r2SCAN with semicore states predicts that a Zn atom (bonded to 4 O at 1.93 to 2.03 Å) (the higher in coupling of 2 such) in amorphous InGaZnO4 of low density (5.24 g/cm³) (defect-free, quenched sample 5) (remark: such values missed their lab check; a learned potential made the glass) has a quadrupole coupling C_Q of ⁶⁷Zn of 29.5 MHz.
transition-state theory on optB88-vdW//r2SCAN+rVV10 predicts that the reaction O-H* + Ru(EtCp)(dmpd) → O-Ru(EtCp)* + Hdmpd (Ru(EtCp)(dmpd) = (2,4-dimethylpentadienyl)(ethylcyclopentadienyl)ruthenium) at a full inhibitor layer of acetic acid (bound by AcOH + OH* → C2H3O2* + H2O; 3.4 per nm²), less one molecule per cell, on OH-terminated amorphous SiO₂ (4.1 OH nm⁻²) (10 Pa gas pressure, 1.45 nm² cell) (remark: not checked against measurements; one patch of a glass that a learned potential made; the slab has a lower form; with estimated vibrations) has a Arrhenius activation energy of the reaction from the adsorbed state (250 °C) of 1.26 eV, a log10 of the rate constant of the reaction from the adsorbed state in s⁻¹ (250 °C) of 1.4, a log10 of the reverse rate constant in s⁻¹ (250 °C) of 4.0, a Arrhenius activation energy of desorption of the gaseous product (250 °C) of 1.35 eV, a log10 of the rate constant of desorption of the gaseous product in s⁻¹ (250 °C) of 6.6 and a log10 of the reaction probability per collision (250 °C) of -8.4.
optB88-vdW//r2SCAN+rVV10 gives the reaction [C5H9O2]* + Ru(tmm)(CO)3 → [C5H9O2]Ru(tmm)(CO)2* + CO (Ru(tmm)(CO)3 = tricarbonyl(trimethylenemethane)ruthenium) at a full inhibitor layer of pivalic acid (bound by tBuCOOH → C5H9O2* + ½ H2; 3.8 per nm²), less one molecule per cell, on bare Ru(0001) (1.57 nm² cell) (remark: not checked against measurements; the separated products may be too high) a reaction energy (from the separated reactants to the separated products) of 0.93 eV.
HSE06-D3(BJ)//r2SCAN+rVV10 with a ωB97M-V cluster correction gives the etch step (*Si)CF3 → *SiF + CF2(g) (CF2 leaving; once the site has reacted with 2 F2; C in place of the reacting Si atom) on F-terminated Si(100)-(2×1) (one F per dimer atom) (supercell cross-section 1.18 nm²) (remark: r2SCAN+rVV10 missed its lab check on barriers; a lower path may exist; other bonds change too; the saddle covers only part of the step) an activation barrier of 1.49 eV and an overall barrier (largest rise from any state to a later one, desorption included) of 1.58 eV.